Q: What does optB88-vdW give for IrGa (R-3m)?
A: The near-Fermi-level density of states (DOS, window half-width ≈ 0.2 eV) is 0.660 states/eV per atom, the average Fermi velocity is 5.922 10⁵ m/s and the energy difference ΔE with respect to the Pnma phase is 44.28 meV/atom.

Task: estimate the r²SCAN result for MnRu2Al3 (P4/mmm).
Answer: near-Fermi-level density of states (DOS, window half-width ≈ 0.2 eV) 0.335 states/eV per atom, spin polarisation near the Fermi level -25.31 % and largest local spin magnetic moment μ_spin 3.437 μB

Task: estimate the WC result for rhombohedral CuRu₃Y₂ (R3̄m, no. 166) (+1.2% biaxial strain in the (0001) plane).
Answer: near-Fermi-level density of states (DOS, window half-width ≈ 0.2 eV) 1.122 states/eV per atom

Task: estimate the r²SCAN result for monoclinic Al₂Ga₃N₂Sb₃ (Cm, no. 8) (on the lattice of Ga3Al2N2As3).
Answer: near-Fermi-level density of states (DOS, window half-width ≈ 0.2 eV) 0.084 states/eV per atom

Task: estimate the TM result for Co4Ag3Al (Cm).
Answer: near-Fermi-level density of states (DOS, window half-width ≈ 0.2 eV) 0.755 states/eV per atom, spin polarisation near the Fermi level -57.29 % and largest local spin magnetic moment μ_spin 1.759 μB

Q: What does LDA give for rhombohedral Ag₆Ni (R3̄m, no. 166)?
A: The near-Fermi-level density of states (DOS, window half-width ≈ 0.2 eV) is 0.391 states/eV per atom.

Task: estimate the BEEF-vdW result for rhombohedral C₃OZr₄ (R3̄m, no. 166).
Answer: near-Fermi-level density of states (DOS, window half-width ≈ 0.2 eV) 0.345 states/eV per atom

Q: What does MS-PBEl give for tetragonal LaMnSi₂Ti (I4̄m2, no. 119) (remark: doubtful)?
A: The near-Fermi-level density of states (DOS, window half-width ≈ 0.2 eV) is 0.591 states/eV per atom, the spin polarisation near the Fermi level is -48.11 % and the largest local spin magnetic moment μ_spin is 2.809 μB.

Task: estimate the GGA-PBEsol result for tetragonal GaNi₂Ti (P4/mmm, no. 123) (+1.6% biaxial strain in the (001) plane, other dimensions held).
Answer: near-Fermi-level density of states (DOS, window half-width ≈ 0.2 eV) 0.816 states/eV per atom, average Fermi velocity 2.489 10⁵ m/s, strain-induced change in total energy 6.196 meV/atom and avg. in-plane stress (+ = tension) 5.615 GPa

Task: estimate the BLYP result for tetragonal La₂Ni₃Sb₄Zn (P4̄m2, no. 115) (-0.5% uniaxial strain along [110]) (remark: doubtful: the average over energy may be far from the value at the Fermi level itself, and can even change the other way).
Answer: near-Fermi-level density of states (DOS, window half-width ≈ 0.2 eV) 0.406 states/eV per atom

Q: What does HSEsol+SOC give for orthorhombic Hf₃In₃Ti₂ (Immm, no. 71) (+3.6% shear strain between [001] and [100])?
A: The near-Fermi-level density of states (DOS, window half-width ≈ 0.2 eV) is 0.533 states/eV per atom.

Task: estimate the LDA result for cubic DyLi₂Pb (Fm3̄m, no. 225) (on the lattice of DyPd2Pb).
Answer: near-Fermi-level density of states (DOS, window half-width ≈ 0.2 eV) 1.939 states/eV per atom, average Fermi velocity 0.976 10⁵ m/s, spin polarisation near the Fermi level -81.17 % and largest local spin magnetic moment μ_spin 4.986 μB